formula  system  theory  remark  result
an N vacancy near the interface of SiO2 on the polar faces of Al0.25Ga0.75N  3.2 Å into the Al0.25Ga0.75N from interface 2, the N face, (000-1), of Al0.25Ga0.75N against SiO2, at a site bonded to 2 Al + 2 Ga  r²SCAN  one site in one model; shallow levels aren't counted; includes a wider rearrangement of the stack  energetically favoured charge state with E_F at the top of the Al0.25Ga0.75N valence band 3 e; lowest-energy charge state with the Fermi level at the Al0.25Ga0.75N CBM 1 e
the reaction SiH2Br2* → SiH2Br* + Br* on Sc/Si-terminated ScSi(010) (axes c < a < b)  -  harmonic transition-state theory on optB88-vdW//rev-vdW-DF2  the same calculation in rev-vdW-DF2 missed its lab check on barriers; an adsorbate has partly split; it probably has a faster way to split; no saddle was found on the path  log10 of the rate constant of the forward reaction in s⁻¹ at 200 °C 13.0; log10 of the rate constant of the forward reaction in s⁻¹ at 300 °C 13.1; log10 of the rate constant of the forward reaction in s⁻¹ at 400 °C 13.1
perovskite BaTiO3 with 1 W for Ti and 1 Ba vacancy in 8 formula units  lowest arrangement found, stress-free, space group R3m  DD-PBE0 on r2SCAN+rVV10 geometries  not checked against measurements  computed band gap 3.32 eV
the aqueous half-reaction [Cu(NH3)2(H2O)4]³⁺ + e⁻ ⇌ [Cu(NH3)2(H2O)4]²⁺  -  LC-ωPBE-D3(BJ)/SMD//B3LYP-D4 with no outer waters and a literature proton hydration energy  the same calculation in ωB97M-V/SMD missed its lab check; the method's mean absolute error on like measurements is 0.44 V  E°_red (vs. SHE) 3.11 V
the reaction RuO3(OH)* → RuO3* + OH* on Al/Ru-terminated RuAl(110)  -  optB88-vdW//rev-vdW-DF2  the same calculation in rev-vdW-DF2 missed its lab check; further bonds break past the saddle  barrier height from the adsorbed reactant to the transition state 0.08 eV
parallel BN bilayer along the Ab Bc → Ab Ca sliding path  under a vertical pressure of 2 GPa, sites lettered from the bottom, anions in capitals  optB86b-vdW  not checked against measurements  maximum lateral force per unit area during interlayer sliding 435 MPa
[Cu(CH2N5)2(OH)(H2O)2]⁻(aq)  square pyramidal, doublet, ligand bound by 2 ring N; ligand, in any protonation state: 5-aminotetrazolate  B3LYP-D4/C-PCM with no outer waters  -  shortest bond length from Cu to the ligand's ring N 1.988 Å; longest bond length from Cu to the ligand's ring N 1.993 Å; length of the Cu–O(H) bond 1.932 Å; shortest Cu–O(water) distance 2.120 Å; longest Cu–OH2 bond length 2.530 Å
ligand redistribution Ti(CH3)3I(g) + Al(CH3)3(g) → Ti(CH3)4(g) + Al(CH3)2I(g)  -  ωB97X-D3(BJ)  -  reacting Ti-I bond length in reactant 1 2.56 Å; Mayer bond order of the reacting Ti-I bond in the first reactant 1.08; atomic charge of Ti in the first reactant from Hirshfeld population analysis 0.47 e; reacting Al-C bond distance in reactant 2 1.96 Å; Mayer bond order of the reacting Al-C bond in the second reactant 1.05; aluminum partial charge in reactant 2 (Hirshfeld scheme) 0.59 e
the third transition state in the aqueous cleavage of the Ge-Ge bond of Ge(GeH3)2F-GeH3 (a cluster model of germanium) by OH⁻  3 further explicit waters, etchant at 1 mol/L, associative path; at this point: H transfer  ωB97M-V/SMD//B3LYP-D4  -  q_IAO(central Ge) 0.95 e; IAO partial charge of the leaving germanium atom -0.07 e
Zn2SnO4 (P4122) with Si on 12.5% of the Sn sites (1.5×10²¹ cm⁻³)  periodic array of neutral dopants, at the undoped r2SCAN lattice  r²SCAN  not checked against measurements  average linear lattice expansion if the cell were free to relax -0.700 %; relative change in lattice parameter c on relaxing the cell -0.762 %; strain normal to the c axis if the cell were allowed to relax -0.669 %; linear lattice strain per unit dopant concentration -4.53 Å3; computed shift in band-gap energy when only the dopants' lattice strain is included 0.089 eV
wet-etch step in which F⁻, with NH4⁺ present, breaks the Si-Si bond of Si(OH)F-Si on an edge of a ten-atom silicon cluster terminated by H (cluster model of the (100) Si face), in aqueous solution  3 further explicit waters, etchant at 1 mol/L, its parts already together, associative path  ωB97M-V/SMD//B3LYP-D4  this method missed its lab check  electronic part (gas phase) of the Gibbs activation barrier at 25 °C 76.2 kJ/mol; continuum solvation term of the activation Gibbs energy ΔG‡ at 25 °C -41.4 kJ/mol; ΔZPE term of the free-energy barrier ΔG‡ at 25 °C -4.6 kJ/mol; thermal contribution to the activation enthalpy (excluding zero-point energy) at 25 °C 0.1 kJ/mol; ΔG‡ − ΔH‡ at 25 °C (entropic term, −TΔS‡) -5.1 kJ/mol
aqueous conversion of [Cu(NO3)3(H2O)2]⁻ (square pyramidal, doublet, ligand bound by 3 O) to [Cu(NO3)3(H2O)]⁻ (square pyramidal, doublet, ligand bound by 4 O)  balanced by liquid water; ligand, in any protonation state: nitrate  LC-ωPBE-D3(BJ)/SMD//B3LYP-D4 with no outer waters  not checked against measurements  standard Gibbs energy change (ΔG°, 25 °C) -7.5 kJ/mol